calcium pyroniobate (C2/m) was studied in r2SCAN (remark: doubtful), where its electron band mass equals 2.55 m_e.